{"compound": "fluorinated wurtzite ZnO(10-10), with 11.9 F per nm²", "system": "surface Zn atom (bonded to 3 F and O; 1.4 Å below the surface's top heavy atom; one of 4 alike)", "method": "HSE06 ΔSCF on r2SCAN+rVV10 geometries", "remark": "its lab check passed, but had no case like this; the surface is metastable, as it has a lower form; its calibration, in a metal, may not carry over", "Zn 2p3/2 CEBE (vs. vacuum, calibrated to one measured line) [eV]": 1028.99}
{"compound": "bare amorphous InGaZnO4", "system": "surface Zn atom (bonded to 3 O, and to Cl of the adsorbate; 0.8 Å below the adsorbate-free surface's top heavy atom; one of 2 alike) beside reacted Cl2 (split into Cl (on Zn) and Cl (on O and Zn)), coverage 0.86 per nm²", "method": "PBEsol ΔSCF on r2SCAN+rVV10 geometries", "remark": "its lab check passed, but had no case like this; one small patch, and a learned potential made the glass; its calibration, in a metal, may not carry over; other products may be lower", "BE(Zn 2p3/2) relative to E_vac of the surface prior to adsorption (single-line experimental calibration) [eV]": 1027.85}